We ran r2SCAN+rVV10 on the etch step (*N)Si(OH)3 + H2O(g) + H2O(g) → *NH + H2O(g) + Si(OH)4(g) (H2O breaking the last Si-N back bond, with a second H2O as the proton's relay; once the site has reacted with 2 H2O; the site also has a dative bond to *NH2) on (10-10) surface of β-Si3N4 terminated by NH2 (4.5 nm⁻²) and NH (4.5 nm⁻²) (1.32 nm² cell) (remark: not checked against measurements) and found that its co-adsorption energy of the two reactant molecules (negative if bound) is -1.41 eV, its ΔE_rxn with reactants and products at infinite separation is -0.24 eV, its reaction energy before product desorption (relative to isolated reactants) is -1.90 eV and its product desorption energy (total for both gas molecules) is 1.66 eV.
We ran ωB97M-V//r2SCAN+rVV10 on the reaction O-SbCl2* + H2O + H2O → O-SbCl(OH)* + HCl + H2O (co-reactant's ligand exchange; following O-H* + SbCl3 → O-SbCl2* + HCl; the grafted Sb is bonded to one O of the surface) on hydroxylated α-cristobalite SiO2(101) with 4.9 single silanols per nm² (1.63 nm² cell) (remark: not checked against measurements) and found that its co-adsorption energy of both molecules before reaction, negative if bound is -1.16 eV, its energy of the separated products relative to the separated reactants is 0.54 eV, its reaction energy for the lowest-energy site found, between separated reactants and separated products is 0.34 eV, its energy of the adsorbed products relative to the separated reactants, before desorption is -0.57 eV and its total desorption energy for the two gaseous byproducts is 1.11 eV.
When the etch step (*Ge)(*GeH)2GeF + HF(g) + HF(g) → (*GeH)2GeF2 + *GeH + HF(g) (HF breaking the Ge-Ge back bond, with a second HF as the proton's relay) on Ge(110), with one H on each top Ge atom (1.36 nm² cell) is calculated with RPBE//r2SCAN+rVV10 (remark: not checked against measurements), the co-adsorption energy of the two reactant molecules (negative if bound) is -0.49 eV, the ΔE_rxn with reactants and products at infinite separation is 0.17 eV, the reaction energy before product desorption (relative to isolated reactants) is -0.01 eV and the desorption energy of the gas-phase product is 0.18 eV.
When the etch step *Ga + *AsH + HF(g) + H2O(g) → *Ga-F + *AsH-H + H2O(g) (HF splitting its H-F bond over Ga and AsH, with H2O as the proton's relay) on (2×2)-reconstructed GaAs(100) surface with singly H-capped As dimers (1.28 nm² cell) is calculated with ωB97M-V//r2SCAN+rVV10 (remark: not checked against measurements), the co-adsorption energy of both molecules before reaction (negative if bound) is -0.87 eV, the ΔE (separated reactants → separated products) is -0.23 eV, the ΔE from separated reactants to adsorbed products, prior to desorption is -0.40 eV and the product desorption energy is 0.17 eV.
We ran r2SCAN+rVV10 on the etch step (*Si)3CH + HF(g) + H2O(g) → (*Si)3CF + H2(g) + H2O(g) (HF replacing H, with H2O as the proton's relay) on SiC (4H polytype, (000-1) surface, each top C singly H-terminated) (0.98 nm² cell) (remark: not checked against measurements; on the hexagonally stacked one of this polytype's two terraces) and found that its co-adsorption energy of the two reactant molecules (negative if bound) is -0.74 eV and its ΔE_rxn with reactants and products at infinite separation is 1.38 eV.
We ran rev-vdW-DF2//r2SCAN+rVV10 on the etch step (*Si)3Si(OH) + HF(g) + HF(g) → (*Si)3SiF + HF(g) + H2O(g) (HF replacing OH, with a second HF as the proton's relay) on OH-Si(111) (every atop Si site bearing one OH) (1.15 nm² cell) (remark: not checked against measurements) and found that its co-adsorption energy of the two reactant molecules (negative if bound) is -1.61 eV, its ΔE_rxn with reactants and products at infinite separation is -0.28 eV, its reaction energy before product desorption (relative to isolated reactants) is -1.63 eV and its product desorption energy (total for both gas molecules) is 1.34 eV.
When the etch step *GeF2 + *O + HF(g) + HF(g) → *GeF2-F + *O-H + HF(g) (HF splitting its H-F bond over GeF2 and O, with a second HF as the proton's relay) on rutile GeO2(110) covered by 5.6 terminal F and 5.6 bridging F atoms per nm² (at a site with one Ge that starts bonded to O at 1.84, O at 1.84, O at 1.86, O at 1.86, F at 1.92 and F at 1.92 Å, 1.07 nm² cell) is calculated with RPBE//r2SCAN+rVV10 (remark: not checked against measurements; sensitive to the slab's thickness), the co-adsorption energy of the two reactant molecules (negative if bound) is -0.26 eV.
We ran HSE06-D3(BJ)//r2SCAN+rVV10 on the etch step *Hf + *OH + HF(g) + HF(g) → *Hf-F + HF(g) + H2O(g) (HF turning OH into H2O, with a second HF as the proton's relay) on amorphous HfO2 surface bearing 6.7 OH per square nanometre (1.19 nm² cell) (remark: not checked against measurements; one patch of a glass that a learned potential made) and found that its co-adsorption energy of both molecules before reaction (negative if bound) is -1.42 eV, its ΔE (separated reactants → separated products) is 0.49 eV, its minimum ΔE_rxn over the sites sampled (separated reactants → separated products) is -0.72 eV and its ΔE from separated reactants to adsorbed products, prior to desorption is -1.38 eV.
When the etch step *Zn + *OH + HF(g) + H2O(g) → *Zn-F + H2O(g) + H2O(g) (HF turning OH into H2O, with H2O as the proton's relay) on hydroxylated wurtzite ZnO(10-10), with 3.0 terminal OH, 3.0 bridging OH and 3.0 H2O per nm² (1.34 nm² cell) is calculated with HSE06-D3(BJ)//r2SCAN+rVV10 (remark: not checked against measurements), the co-adsorption energy of the two reactant molecules (negative if bound) is -1.30 eV, the ΔE_rxn with reactants and products at infinite separation is -0.31 eV, the reaction energy before product desorption (relative to isolated reactants) is -1.24 eV and the product desorption energy (total for both gas molecules) is 0.93 eV.
We ran RPBE//r2SCAN+rVV10 on the etch step (*NH)2(*O)Si(OH) + HF(g) + NH3(g) → (*NH)2SiF(OH) + *OH + NH3(g) (HF breaking the Si-O back bond, with NH3 as the proton's relay) on amorphous Si2N2O surface with 1.7 NH2/nm², 3.4 OH/nm² and 3.4 NH/nm² (at the Si that starts bonded to O at 1.62, O at 1.66, N at 1.70 and N at 1.73 Å, whose 1.66 Å bond breaks, 1.18 nm² cell) (remark: not checked against measurements; a proton is already shared or passed in the adsorbed state; one patch of a glass that a learned potential made; one site of one small amorphous model; the surface is metastable, as it has a lower form) and found that its co-adsorption energy of the two reactant molecules (negative if bound) is -0.97 eV.
When the etch step (*Ge)(*GeH)(*Si)Si(OH) + H2O(g) + H2O(g) → (*Ge)(*Si)Si(OH)2 + *GeH2 + H2O(g) (H2O breaking the Si-Ge dimer bond, with a second H2O as the proton's relay) on Si0.5Ge0.5(100)-(2×1), with one H on each dimer atom (at the Si that starts bonded to O at 1.66, Si at 2.36, Ge at 2.40 and Ge at 2.46 Å, whose 2.46 Å bond breaks, 1.22 nm² cell) is calculated with HSE06-D3(BJ)//r2SCAN+rVV10 (remark: not checked against measurements; one random arrangement of the alloy), the co-adsorption energy of the two reactant molecules (negative if bound) is -0.86 eV, the ΔE_rxn with reactants and products at infinite separation is -0.92 eV, the reaction energy before product desorption (relative to isolated reactants) is -1.14 eV and the desorption energy of the gas-phase product is 0.21 eV.
When the etch step *In + *OH + HF(g) + HF(g) → *In-F + HF(g) + H2O(g) (HF turning OH into H2O, with a second HF as the proton's relay) on hydroxylated bixbyite In2O3(111), with 3.4 bridging OH per nm² (1.78 nm² cell) is calculated with RPBE//r2SCAN+rVV10 (remark: not checked against measurements), the co-adsorption energy of the two reactant molecules (negative if bound) is -0.62 eV, the ΔE_rxn with reactants and products at infinite separation is -0.48 eV and the reaction energy before product desorption (relative to isolated reactants) is -1.27 eV.